{"formula": "Sc5RhAu4", "sg": "P4/mmm", "case": "(110) surface, 4.7 Å film", "xc": "HSE12s", "near-Fermi-level density of states (DOS, window half-width ≈ 0.2 eV) [states/eV per atom]": 0.651}
{"formula": "orthorhombic MgZrCo (001)", "sg": "Cmcm, orthorhombic", "case": "thickness t = 11.9 Å", "xc": "vdW-DF-cx", "near-Fermi-level density of states (DOS, window half-width ≈ 0.2 eV) [states/eV per atom]": 0.863}
{"formula": "tetragonal Nb8Ni (100)", "sg": "I4/mmm, tetragonal", "case": "thickness t = 14.3 Å", "xc": "BEEF-vdW", "near-Fermi-level density of states (DOS, window half-width ≈ 0.2 eV) [states/eV per atom]": 1.144}
{"formula": "tetragonal Ca2PtAu", "sg": "P4/mmm, tetragonal", "xc": "r2SCAN", "remark": "doubtful", "near-Fermi-level density of states (DOS, window half-width ≈ 0.2 eV) [states/eV per atom]": 0.405}